Simulation summary

According to r2SCAN, Nb2VSe4 (4 0 -1) [C2/m, #12] (terminated by Se over Nb, Se and Nb) has an E_vac − EF of 4.87 eV. At the r2SCAN+rVV10 level, CsAg3Se2 (2 0 -1) [C2/m, #12] (terminated by Ag over AgSe, from the bulk band edges) shows an electron affinity χ of 3.87 eV. At the r2SCAN with HSE06 band edges level, the point defect Sr_K in KH3Se2O8 [P21/c, #14] (reservoirs: phases into which the host would decompose) (remark: further charges may be stable) shows a formation energy with the Fermi level at midgap of 0.94 eV. At the r2SCAN with HSE06 band edges level, Ga on Zn's site in wurtzite ZnO [P63mc] (remark: further charges may be stable) shows a trap depth Ec − Et (0/+) of 0.03 eV. Experimentally, ZnO (P63mc) has a defect level below the conduction band of 54.5 meV, or 0.0545 eV (for Ga, donor, Ga on Zn site, photoluminescence). According to r2SCAN, the point defect v_Ba× in Ba2Cu2P2Te2O13 [C2/c, #15] (at the Ba-rich extreme) has a formation energy before relaxation of 11.08 eV and a ΔM_net of 2 μ_B. According to r2SCAN+U, BaMoOF4 (1 1 0) [Pbcm, #57] (terminated by F over Ba) has a sphere-integrated magnetic moment of the topmost molybdenum atoms of 1.07 μ_B. At the r2SCAN level, Hf3MoC4 (01-18) [R-3m, #166] (terminated by Hf3MoC4 over Hf3MoC4) shows a vertical relaxation of surface hafnium (negative towards the centre of the slab) of -0.05 angstrom and a vertical relaxation of surface molybdenum (negative towards the centre of the slab) of -0.29 angstrom. At the HSE06 level, C_i migration in hexagonal lanthanum oxide [P-3m1, #164] (q = -2) shows a migration barrier in the (0 0 1) plane of 2.02 eV.